DFT results

Task: estimate the DFT-r2SCAN result for LiLa2FeO6 (space group R-3).
Answer: conduction-band density of states effective mass 3.24 mₑ, effective electron mass mn* in the direction of lowest mass 2.56 mₑ, effective electron mass mn* in the direction of largest mass 3.41 mₑ, interband spacing to the next-higher band at the electron band edge 0.35 eV, m*_DOS,h 4.57 mₑ and mh* along the lightest direction 1.45 mₑ

Task: estimate the r2SCAN+rVV10 result for Y3Se2I2 (space group R-3m).
Answer: atomic volume 29 Å3/atom

Task: estimate the DFT-PBEsol result for Li2Cd2In (space group R3m).
Answer: magnetic moment per atom 0.0 Bohr magnetons per atom

Task: estimate the r2SCAN+rVV10 result for KSbS2 (space group C2/c).
Answer: atomic volume 29 Å3/atom

Q: What does Boltzmann equation in PBEsol give for NaNbSeS (space group P3m1) (temperature: 300)?
A: The average lattice thermal conductivity at room temperature from the Boltzmann transport equation (PBEsol) is 8.41 W m⁻¹ K⁻¹.

Task: estimate the DFT-r2SCAN result for Y2RuIn (space group P4/mmm).
Answer: electron-phonon resistivity at 300 K 19 μΩ cm

Q: What does DFT-r2SCAN give for Ir3AgZn2Al2 (space group P4/mmm) (without spin polarization)?
A: The ρ is 12.89 g/cc, the cohesive energy of the solid is 4.91 eV atom⁻¹ and the D(EF) is 0.249 per eV per atom.

Q: What does HSE06+D3 give for CuInP2Se6 (space group R3)?
A: The calculated energy band gap is 2.0 eV.

Task: estimate the DFT-r2SCAN result for LiHg2 (space group P6/mmm).
Answer: magnetic moment per atom 0.0 Bohr magnetons per atom

Task: estimate the DFT-r2SCAN result for Ta2MoH2 (space group Imm2).
Answer: ρ 13.46 g/cc, E_compound − E_competing phases 34 meV per atom and D(EF) 0.25 per eV per atom

Task: estimate the DFT-HSE06 result for ordered K0.6Na0.4I (space group Immm).
Answer: calculated energy band gap 4.8 eV

Task: estimate the DFT-r2SCAN result for LiHgB3O6 (space group P21/c).
Answer: ΔEf -2.2 eV atom⁻¹

Q: What does linear response in PBEsol give for AgCuSe2 (space group P-4m2)?
A: The dimensionless e-ph coupling constant is 0.64.

Task: estimate the DFT-r2SCAN result for ordered Na0.5Li0.5I (space group Pmn2_1).
Answer: magnetic moment per atom 0.0 Bohr magnetons per atom

Task: estimate the DFT-PBEsol result for LaRhGe2 (space group Cmcm).
Answer: clean-limit coherence length 354 nm, electron–phonon coupling constant times mean square phonon energy 119 meV², Fermi-surface variation of the superconducting energy gap Δ 34 %, London magnetic penetration depth of the defect-free crystal 54 nm and Allen–Dynes logarithmic average frequency 11.9 meV

Task: estimate the linear response in PBEsol result for LaAgAl2 (space group R-3m).
Answer: dimensionless e-ph coupling constant 0.58